DFT results

YMgB [P-3m1] | r2SCAN | largest atomic moment 0.12 μB | magnetisation 0.08 T | size of the spin polarisation at Fermi level 0.0 % | lead of parallel spins over the best other order 5 meV per magnetic atom
MgMnCl4 [Fdd2] | r²SCAN+U | largest atomic moment 4.49 μB | magnetisation 0.00 T | lead of parallel spins over the best other order -15 meV per magnetic atom